Simulation summary

Crystal; Symmetry; System; Functional; Remark; Result
reaction Ru(cymene)(chd)(g) + 21 CH3OH(g) → Ru(s) + 21 HCHO(g) + 16 CH4(g); -; chd: 1,3-cyclohexadiene, cymene: p-cymene; rev-vdW-DF2; this method missed its lab check, putting depositions too far uphill; "electronic reaction energy 8.55 eV; reaction free energy with each gas at 1 bar (200 °C) -4.17 eV; reaction free energy with each gas at 1 bar (300 °C) -6.25 eV; reaction free energy with each gas at 1 bar (400 °C) -8.32 eV"
Si(001)/SiO2 interface; -; Si dangling bond (backed by three Si, a model of the Pb1 centre) near the interface, 0.6 Å into the Si from interface 2, total charge 0, reaction: Si-H → bare Si + H in a nearby bond; HISS; "one path at one site in one model; the same calculation in HSE06 missed its lab check"; "forward barrier 2.91 eV; reverse barrier 0.78 eV; reaction energy (final less initial state) 2.13 eV"
M-phase (P21/c) Hf0.5Zr0.5O2 (100) film with 6 layers of metal ions and vacuum on both sides; -; interleaved Hf and Zr planes, top and bottom surfaces each with 4 H2O adsorbed per 27 Å² cell; one-shot HSE06 on r2SCAN+rVV10 orbitals and geometries; "this method missed its lab check; some molecules are loosely bound and turn easily; sensitive to the arrangement of H; the k-mesh can miss a band edge"; "ionisation energy (from the bulk band edge, face with the higher vacuum level) 8.50 eV; ionisation energy (from the bulk band edge, face with the lower vacuum level) 8.41 eV"
pristine iridium (111) substrate; -; "surface Ir atom (bonded to 9 Ir, and to 2 C of the adsorbate; 0.1 Å above the adsorbate-free surface's top heavy atom; one of 2 alike) beside intact adsorbed aniline, adsorbate coverage of 0.98 per nm²"; r2SCAN ΔSCF on r2SCAN+rVV10 geometries; its lab check passed, but had no case like this; "core-level Ir 4f7/2 binding energy (from the Fermi level, calibrated to one measured line) 60.65 eV; core-level Ir 4f7/2 binding-energy shift (relative to the substrate's own line) -0.16 eV; initial-state part of the Ir 4f7/2 shift (relative to the substrate's own line) -0.36 eV; final-state (screening) part of the Ir 4f7/2 shift (relative to the substrate's own line) 0.20 eV"
Cu(110) with adsorbed HCl and no other surface species or termination layer; -; adsorbed without dissociation, 0.93/nm²; RPBE; "the same calculation in r2SCAN+rVV10 missed its lab check; at best metastable, as a reacted form is lower in r2SCAN+rVV10"; adsorption energy (negative if bound) -0.04 eV
low-density a-InGaZnO4 (ρ = 5.24 g/cm³); -; "Zn atom (bonded to 4 O; 2.70 Å from the defect) at interstitial H (charge -1; as a hydroxyl; nearest metals Zn at 2.7 Å, In at 2.8 Å, Ga at 2.8 Å, In at 3.0 Å and Zn at 3.1 Å)"; r2SCAN; "such values missed their lab check; a learned potential made the glass; metals trap two of the electrons, and in HSE06 such forms are almost never as stable as charge +1; includes a lasting rearrangement of the glass"; "quadrupole coupling C_Q of ⁶⁷Zn 26.9 MHz; field-gradient asymmetry η 0.75"
gas-phase conversion of Zn(CH3)2 to Zn(CH3)I via protonolysis by HI with release of CH4; -; -; PBE0-D3(BJ)//ωB97X-D3(BJ); -; reaction enthalpy at 298 K -177.6 kJ/mol
Al on Hf's site in a stack of monoclinic HfO2(010) between W(110) electrodes with 5.6 more O per nm²; -; 3.0 Å from the electrode's outer plane at interface 1, in the monoclinic HfO2, at a site bonded to 6 O, 9.4×10¹³ per cm²; HSE06; "one site in one model; a hybrid's energy for a metal is a doubtful reference; not checked against measurements"; formation energy at the electrode's Fermi level (against fcc Al and hcp Hf) 1.92 eV
Σ29 (520)[001] symmetric tilt grain boundary in CsCl-type NiAl; -; -; r2SCAN + Landauer transport; this method missed its lab check on pure metals' clean boundaries; "specific resistance 0.822 fΩ m²; mean electron reflection probability 45.3 %; Landauer conductance per area 0.5512 ×10¹⁵ S/m²"
supported Fe_6 cluster on bare m-HfO2(-111); -; without surface reaction; HSE06+D3(BJ)//r2SCAN+rVV10; "the same calculation in r2SCAN+rVV10 missed its lab check; the program warned about an electronic state; the flat form isn't level"; energy of the heaped or upright form less the flat-lying form -0.19 eV
amorphous indium gallium oxide with an atomic In:Ga ratio of 1:5; -; "Ga atom (with a share of the trapped electrons; neighbours O at 1.88, 1.97 and 2.02 Å; H at 1.71 Å; nearest metal In at 2.59 Å; 1.71 Å from the defect) at an O vacancy holding one H (charge -1; as H on metal; the missing O was bonded to 3 Ga; nearest metals Ga at 1.8 Å, Ga at 1.9 Å, Ga at 2.2 Å, Ga at 3.3 Å and Ga at 3.9 Å)"; HSE06 on r2SCAN geometries; "such values missed their lab check; a learned potential made the glass; metals trap two of the electrons, and in HSE06 such forms are almost never as stable as charge +1"; "quadrupole coupling C_Q of ⁷¹Ga 16.8 MHz; field-gradient asymmetry η 0.64"
GaN; -; Ti replacing Ga, minimum-energy configuration at every charge state; HSE06; not checked against measurements; "transition level above the valence band top at a hydrostatic volume change of -1.5% (+1/0) 2.993 eV; transition level above the valence band top at a hydrostatic volume change of +1.5% (+1/0) 2.927 eV; transition level above the valence band top at -2% biaxial strain in the (001) plane (+1/0) 2.972 eV; transition level above the valence band top at +2% biaxial strain in the (001) plane (+1/0) 2.801 eV; transition level above the valence band top at -1% strain under uniaxial stress along [100] in the most favourable orientation (+1/0) 2.913 eV; transition level above the valence band top at +1% strain under uniaxial stress along [100] in the most favourable orientation (+1/0) 2.912 eV"
interstitial F at the metastable form of the Σ5 (310)[001] symmetric tilt grain boundary in θ-CuAl2; -; areal solute density 1/0.91 nm⁻²; PBEsol; not checked against measurements; segregation energy from an interstitial site in bulk CuAl2 (negative if bound) (most stable site) -0.68 eV
Pt; Fm-3m; freestanding [110]-oriented nanowire, 0.98 nm in diameter,, 14 atoms per unit cell; RPBE on rescaled PBEsol geometries; -; density of states at the Fermi level 1.42 states/(eV atom)
second intermediate in the aqueous cleavage of the Si-Si bond of Si(SiH3)(OH)F-SiH3 (a cluster model of silicon) by OH⁻; -; "3 further explicit waters, etchant at 1 mol/L, associative path; at this point: with the bond broken and a new group on the center"; B3LYP-D4/C-PCM; -; Si-Si distance (bond to the leaving group) 4.140 Å
loss of one H atom from adsorbed CH3CH to the surface, forming CH3C* and H*, on Si-terminated CoSi2(111); -; -; RPBE//rev-vdW-DF2; not checked against measurements; reaction energy (each species adsorbed separately) 0.63 eV